With LAK, we obtain for AlN (space group P63/mmc) (remark: doubtful: it includes the strain energy of another functional's geometry) a formation energy per atom of -1.23 eV/atom. Experimentally, AlN (P63mc) has a formation enthalpy of -318 kJ/mol (298.15 K).

With DFT (r2SCAN), we obtain for TiCu2Ge (space group P4/mmm) a formation energy per atom of -0.25 eV/atom.